First-principles data

[LAK with a full core hole on r2SCAN geometries] a-InGaO (In:Ga = 1:5), O atom (neighbours Ga at 1.86 Å (which has 4 O), Ga at 1.93 Å (4 O), Ga at 1.94 Å (4 O); 2.1 Å from the defect) at an O vacancy (charge +2; the missing O was bonded to 3 Ga; nearest metals Ga at 2.0 Å, Ga at 2.2 Å, Ga at 2.3 Å, Ga at 3.2 Å and Ga at 3.9 Å) (remark: such values missed their lab check; a learned potential made the glass): shift of the onset of the O K-edge absorption (relative to the same atom without the defect) = -0.12 eV, shift of the centroid of the O K-edge absorption (relative to the same atom without the defect) = -0.35 eV
[r2SCAN with a full core hole] amorphous In-Ga-Zn oxide (In:Ga:Zn = 2:3:1), O atom (neighbours Ga at 1.87 Å (which has 4 O), In at 2.15 Å (5 O), In at 2.18 Å (6 O); 2.6 Å from the defect) at an O vacancy (charge +2; the missing O was bonded to 1 In and 2 Ga; nearest metals Ga at 2.2 Å, In at 2.3 Å, Ga at 2.4 Å, Ga at 3.4 Å and Zn at 3.5 Å) (remark: such values missed their lab check; a learned potential made the glass): shift of the onset of the O K-edge absorption (relative to the same atom without the defect) = 0.14 eV, shift of the centroid of the O K-edge absorption (relative to the same atom without the defect) = -0.29 eV
[r2SCAN with a full core hole] reduced-density amorphous InGaZnO4 (ρ = 5.53 g cm⁻³), O atom (of a hydroxyl; neighbours Ga at 1.90 Å (which has 5 O), Zn at 2.10 Å (4 O), Zn at 2.13 Å (4 O); H at 0.993 Å; 0.99 Å from the defect) at interstitial H (charge +1; as a hydroxyl; nearest metals Ga at 2.3 Å, Zn at 2.4 Å, Zn at 2.5 Å, Zn at 2.5 Å and Ga at 2.9 Å) (remark: such values missed their lab check; a learned potential made the glass): shift of the onset of the O K-edge absorption (relative to the same atom without the defect) = 2.00 eV, shift of the centroid of the O K-edge absorption (relative to the same atom without the defect) = 0.88 eV
[r2SCAN with a full core hole] amorphous In2O3, O atom (neighbours In at 2.11 Å (which has 5 O), In at 2.19 Å (6 O), In at 2.31 Å (6 O), In at 2.34 Å (6 O), In at 2.62 Å (6 O); 2.44 Å from the defect) at an O vacancy (charge +2; the missing O was bonded to 3 In; nearest metals In at 2.2 Å, In at 2.3 Å, In at 2.4 Å, In at 3.1 Å and In at 3.2 Å) (remark: such values missed their lab check; a learned potential made the glass): shift of the onset of the O K-edge absorption (relative to the same atom without the defect) = -0.01 eV, shift of the centroid of the O K-edge absorption (relative to the same atom without the defect) = -0.26 eV
[LAK with a full core hole on r2SCAN geometries] amorphous In-Ga-Zn-O (In:Ga:Zn = 10:1:1), O atom (of a hydroxyl; neighbours Ga at 1.86 Å (which has 5 O), In at 2.24 Å (6 O); H at 0.996 Å; 1.0 Å from the defect) at interstitial H (charge +1; as a hydroxyl; nearest metals Ga at 2.4 Å, In at 2.6 Å, In at 2.8 Å, In at 2.9 Å and Zn at 3.2 Å) (remark: such values missed their lab check; a learned potential made the glass; includes a lasting rearrangement of the glass): shift of the onset of the O K-edge absorption (relative to the same atom without the defect) = 2.34 eV, shift of the centroid of the O K-edge absorption (relative to the same atom without the defect) = 0.94 eV
[r2SCAN with a full core hole] a-GaZnO (Ga:Zn = 1:5), O atom (neighbours Ga at 1.90 Å (which has 4 O), Ga at 2.02 Å (5 O), Zn at 2.06 Å (4 O), Zn at 2.12 Å (4 O); 3.36 Å from the defect) at an O vacancy (charge +2; the missing O was bonded to 1 Ga and 2 Zn; nearest metals Zn at 1.8 Å, Zn at 1.8 Å, Ga at 2.9 Å, Zn at 3.1 Å and Zn at 3.5 Å) (remark: such values missed their lab check; a learned potential made the glass): shift of the onset of the O K-edge absorption (relative to the same atom without the defect) = -0.03 eV, shift of the centroid of the O K-edge absorption (relative to the same atom without the defect) = -0.16 eV
[r2SCAN with half a core hole] amorphous Ga-Zn oxide (Ga:Zn = 2:1), O atom (neighbours Ga at 1.90 Å (which has 4 O), Ga at 1.91 Å (4 O), Ga at 1.93 Å (4 O); 2.78 Å from the defect) at an O vacancy (charge 0; the missing O was bonded to 2 Ga and 1 Zn; nearest metals Ga at 1.7 Å, Zn at 1.7 Å, Ga at 2.4 Å, Ga at 3.2 Å and Ga at 3.5 Å) (remark: such values missed their lab check; a learned potential made the glass): shift of the onset of the O K-edge absorption (relative to the same atom without the defect) = -0.10 eV, shift of the centroid of the O K-edge absorption (relative to the same atom without the defect) = -0.23 eV
[r2SCAN with a full core hole] amorphous In-Ga-Zn oxide (In:Ga:Zn = 1:3:2), O atom (neighbours Zn at 1.93 Å (which has 5 O), Ga at 1.94 Å (3 O), Zn at 2.10 Å (4 O), Zn at 2.10 Å (4 O); 3.27 Å from the defect) at an O vacancy (charge 0; the missing O was bonded to 2 Ga and 2 Zn; nearest metals Zn at 1.5 Å, Ga at 1.5 Å, Zn at 2.3 Å, Ga at 2.3 Å and Ga at 3.5 Å) (remark: such values missed their lab check; a learned potential made the glass): shift of the onset of the O K-edge absorption (relative to the same atom without the defect) = -0.35 eV, shift of the centroid of the O K-edge absorption (relative to the same atom without the defect) = 0.10 eV
[LAK with a full core hole on r2SCAN geometries] amorphous In-Zn oxide (In:Zn = 1:5), O atom (neighbours Zn at 1.86 Å (which has 3 O), Zn at 1.95 Å (4 O), Zn at 2.14 Å (4 O), In at 2.17 Å (5 O); 2.46 Å from the defect) at an O vacancy (charge +2; the missing O was bonded to 1 In and 3 Zn; nearest metals Zn at 2.0 Å, Zn at 2.2 Å, Zn at 2.5 Å, In at 2.6 Å and In at 3.3 Å) (remark: such values missed their lab check; a learned potential made the glass): shift of the onset of the O K-edge absorption (relative to the same atom without the defect) = -0.63 eV, shift of the centroid of the O K-edge absorption (relative to the same atom without the defect) = -0.20 eV
[r2SCAN with a full core hole] amorphous In-Ga-Zn oxide (In:Ga:Zn = 3:1:1), hydroxyl's O at interstitial H (charge +1) (remark: such values missed their lab check; a learned potential made the glass; some sites aren't minima in HSE06; some sites include a lasting rearrangement of the glass): shift of the onset of the O K-edge absorption (relative to the same atom without the defect, mean over 32 sites) = 1.90 eV, shift of the onset of the O K-edge absorption (relative to the same atom without the defect, lowest of 32 sites) = 0.93 eV, shift of the onset of the O K-edge absorption (relative to the same atom without the defect, highest of 32 sites) = 2.43 eV, scatter (1σ) of the shift of the onset of the O K-edge absorption (over 32 sites) = 0.34 eV, shift of the onset of the O K-edge absorption (relative to the same atom without the defect, mean over the 5 sites where it's bonded to 2 In and 1 Zn) = 1.92 eV, shift of the onset of the O K-edge absorption (relative to the same atom without the defect, mean over the 13 sites where it's bonded to 3 In) = 1.98 eV
[r2SCAN with half a core hole] a-GaZnO (Ga:Zn = 1:1), O atom (neighbours Ga at 1.86 Å (which has 4 O), Ga at 1.89 Å (4 O), Zn at 1.96 Å (4 O); 3.16 Å from the defect) at an O vacancy (charge +2; the missing O was bonded to 2 Ga and 1 Zn; nearest metals Zn at 2.7 Å, Ga at 2.7 Å, Ga at 3.1 Å, Zn at 3.7 Å and Ga at 3.8 Å) (remark: such values missed their lab check; a learned potential made the glass): shift of the onset of the O K-edge absorption (relative to the same atom without the defect) = -0.43 eV, shift of the centroid of the O K-edge absorption (relative to the same atom without the defect) = -0.12 eV
[LAK with a full core hole on r2SCAN geometries] a-InGaO (In:Ga = 1:2), O atom (neighbours Ga at 1.82 Å (which has 4 O), In at 2.21 Å (7 O), In at 2.22 Å (5 O); 2.97 Å from the defect) at an O vacancy (charge 0; the missing O was bonded to 1 In and 2 Ga; nearest metals In at 1.7 Å, Ga at 1.8 Å, Ga at 2.8 Å, Ga at 3.1 Å and In at 3.3 Å) (remark: such values missed their lab check; a learned potential made the glass; includes a lasting rearrangement of the glass): shift of the onset of the O K-edge absorption (relative to the same atom without the defect) = -0.54 eV, shift of the centroid of the O K-edge absorption (relative to the same atom without the defect) = 0.01 eV
[r2SCAN with half a core hole] amorphous In-Ga-Zn oxide (In:Ga:Zn = 5:1:6), O atom (of a hydroxyl; neighbours Zn at 2.01 Å (which has 4 O), In at 2.21 Å (6 O), In at 2.22 Å (6 O); H at 0.984 Å; 0.98 Å from the defect) at interstitial H (charge +1; as a hydroxyl; nearest metals Zn at 2.4 Å, Ga at 2.5 Å, In at 2.7 Å, In at 2.7 Å and In at 3.0 Å) (remark: such values missed their lab check; a learned potential made the glass; includes a lasting rearrangement of the glass): shift of the onset of the O K-edge absorption (relative to the same atom without the defect) = 1.66 eV, shift of the centroid of the O K-edge absorption (relative to the same atom without the defect) = 1.42 eV